Calculated properties

Q: What does PET-MAD-S 1.6+D3(BJ) (machine-learned potential) give for a freestanding sheet of monoclinic SbSeCl (C2/m, monoclinic) (4-layer-thick film)?
A: The energy of cleavage is 0.30 J/m2.